ligand-exchange intermediate for IrCl(CO)₃(g) + Si₂H₆(g) → IrH(CO)₃(g) + SiH₃SiH₂Cl(g), singlet, whose only reacting bonds are the old Ir-Cl and the new Ir-H
functional: r2SCAN-D4//ωB97X-D3(BJ)
remark: not checked against measurements
enthalpy at 298 K relative to the separated reactants: -55.4 kJ/mol

diffusion of the pair of substitutional C and a vacancy on Si sites along the Σ11 (113)[1-10] symmetric tilt grain boundary in fluorite CoSi2
functional: GGA-PBEsol
remark: not checked against measurements; a lower path may exist
migration barrier (along [1-10]): 1.84 eV
migration barrier (along [33-2]): 2.23 eV
migration barrier in the easiest direction minus the bulk's: 0.47 eV
migration barrier in the easiest direction minus the bulk's, plus the segregation energy: -1.69 eV

the first intermediate in the aqueous cleavage of the Si-O bond of SiF3-OSiH3 (a cluster model of SiO2) by OH⁻, 2 further explicit waters, etchant at 1 mol/L, associative path; at this point: adduct
functional: ωB97M-V/SMD//B3LYP-D4
Si-O Wiberg bond order (bond to the leaving group): 0.66
intrinsic atomic orbital charge on the central Si: 2.00 e
intrinsic atomic orbital charge on the leaving O: -1.02 e

protonolysis reaction Sn(CH₃O)₃(CH₃)(g) + CH₃OH(g) → Sn(CH₃O)₄(g) + CH₄(g)
functional: ωB97X-D3(BJ)
Sn-C distance (reacting bond in the first reactant): 2.09 Å
Sn-C Mayer bond order (reacting bond in the first reactant): 1.11
Hirshfeld charge on the Sn in the first reactant: 0.74 e
H-O distance (reacting bond in the second reactant): 0.96 Å
H-O Mayer bond order (reacting bond in the second reactant): 0.98

gaseous Mo(CH2CHCH2)3(HCOO)
functional: ωB97X-D3(BJ)
dipole moment: 1.04 D

insertion reaction TiI₄ + GeH₂ → Ti(GeH₂I)I₃ in the gas phase
functional: transition-state theory with Eckart tunneling on CCSD(T)//ωB97X-D3(BJ)
remark: the same calculation in ωB97M-V missed its lab check on rates; in ωB97M-V at 300 °C it's limited by collisions, so only an upper bound; overstated, as the saddle lies below the reactants; may be far slower at low pressure; its basis overbinds saddles with such heavy atoms, so the barrier is probably too low
log10 of the rate constant in cm³ molecule⁻¹ s⁻¹ (100 °C, high-pressure limit): -9.6
log10 of the rate constant in cm³ molecule⁻¹ s⁻¹ (200 °C, high-pressure limit): -9.5
log10 of the rate constant in cm³ molecule⁻¹ s⁻¹ (300 °C, high-pressure limit): -9.5
log10 of the rate constant in cm³ molecule⁻¹ s⁻¹ (400 °C, high-pressure limit): -9.4

GaN(10-10), with one F on each top Ga and one H on each top N, reacted SiMe3Cl (split into C3H9FSi (with F from the slab, with no bond to the surface) and Cl (on Ga)), coverage 1.01 per nm²
functional: r2SCAN on r2SCAN+rVV10 geometries
remark: other products may be lower
shift of the vacuum level by the adsorbate (relative to the adsorbate-free surface): -0.83 eV

the reaction IrF6* → IrF5* + F* on Si-terminated IrSi(011) (axes b < a < c) precovered with 7.6 CH3 per nm², 1.57 nm² cell
functional: rev-vdW-DF2
remark: this method missed its lab check on clean surfaces' barriers; the layer rearranges into a higher form than its reference, and a lower one may exist; any barrier to entering the layer is left out
energy of the transition state relative to the gas-phase reactant: -2.75 eV

adsorbed CH₂C(CH)N on the Al/Cu-terminated (001) facet of the η2 phase of CuAl (lattice parameters a > c > b)
functional: optB88-vdW//rev-vdW-DF2
remark: the same calculation in rev-vdW-DF2 missed its lab check; the surface itself rearranges
formation energy (against CH4(g), NH3(g) and H2(g)): 3.27 eV

splitting of SiCl₃CH₂CHCH₂* into CH₂CHCH₂* and SiCl₃* on the (010) face of NiSi terminated by nickel and silicon (b the shortest axis, c the longest)
functional: harmonic transition-state theory on RPBE//rev-vdW-DF2
remark: DFT didn't follow the whole path
log10 of the forward rate constant in s⁻¹ (200 °C): -1.8
log10 of the forward rate constant in s⁻¹ (300 °C): 0.6
log10 of the forward rate constant in s⁻¹ (400 °C): 2.3
log10 of the backward rate constant in s⁻¹ (300 °C, per site at unit coverages): 0.2
log10 of the reaction probability per collision from the gas (300 °C): -13.1

bare Ni(111), ordered monolayer of the thiol C8H18S (R-SH → RS* + ½ H2, R = octyl), 5.5 molecules per nm², 2 per cell
functional: r2SCAN+rVV10 on rev-vdW-DF2 geometries
remark: this kind of calculation missed its lab check; such changes were mostly too negative
change in work function on coating: -1.66 eV

m-ZrO₂, Ca-for-Zr substitution paired with a Ti-for-Zr substitution, charge -1, spin 1/2, about C1 symmetry, nucleus: Zr with 7 O at 2.05 to 2.22 Å, 2.2 Å from the atom with the most spin
functional: DD-PBE0 on HSE06 geometries
remark: this charge is never the stable one
quadrupole coupling eQVzz/h of ⁹¹Zr: -22.9 MHz
net spin on the atom (in its Voronoi cell): -0.006 electrons

non-crystalline In-Zn oxide of metal composition In:Zn = 1:2, Zn atom (neighbours O at 1.94, 1.98, 2.03 and 2.05 Å; nearest metal Zn at 2.97 Å), defect-free, quenched sample 5
functional: LAK ΔSCF on r2SCAN geometries
remark: not checked against measurements; a learned potential made the glass
core-level Zn 2p binding-energy shift (relative to its element's mean in the defect-free film): 0.20 eV

amorphous In-Ga oxide (In:Ga = 2:1), Ga atom (with a share of the trapped electrons; neighbours O at 1.96, 2.00, 2.02 and 2.02 Å; nearest metal In at 2.77 Å; 1.91 Å from the defect) at an O vacancy holding one H (charge -1; as H on metal; the missing O was bonded to 1 In and 2 Ga; nearest metals In at 1.7 Å, Ga at 1.9 Å, Ga at 2.4 Å, In at 3.2 Å and Ga at 3.4 Å)
functional: HSE06 on r2SCAN geometries
remark: such values missed their lab check; a learned potential made the glass; it may ionize in a larger cell; metals trap two of the electrons, and in HSE06 such forms are almost never as stable as charge +1
quadrupole coupling C_Q of ⁷¹Ga: 11.4 MHz
field-gradient asymmetry η: 0.26

tetragonal MoSi₂ (I4/mmm), free-standing 2.04 nm diameter [100] nanowire, 78 atoms per repeat, as Mo26Si52
functional: r²SCAN
remark: not checked against measurements; magnetic here, unlike the bulk, perhaps spuriously
excess energy over the bulk crystal (0 K): 0.435 eV/atom
excess energy per nominal surface area (0 K): 2.65 J/m²

h-BN, Al-for-B substitution paired with a N-on-B antisite, at the measured lattice, charge +1, spin 1/2, about C1 symmetry, nucleus: N with 1 N at 1.38 Å and 2 B at 1.46 to 1.48 Å, 1.38 Å from the atom with the most spin
functional: PBEsol on HSE06 geometries
isotropic ¹⁴N hyperfine coupling a: 0.81 MHz
axial ¹⁴N hyperfine coupling b (A∥ = a + 2b): 5.48 MHz
quadrupole coupling eQVzz/h of ¹⁴N: 4.87 MHz
net spin on the atom (in its Voronoi cell): 0.097 electrons